{"compound": "Pt2NiCu3", "space_group": "P-3m1", "system": "+2% biaxial strain in the (0001) plane", "method": "DFT-PBE", "lattice constant a [angstrom]": 2.745, "lattice constant c [angstrom]": 12.51, "density [g/cm³]": 13.01, "average nearest-neighbor distance ⟨dNN⟩ [angstrom]": 2.587, "minimum distance from Ni to its nearest neighbors [angstrom]": 2.634, "maximum first-shell Ni–neighbour separation r_max [angstrom]": 2.745}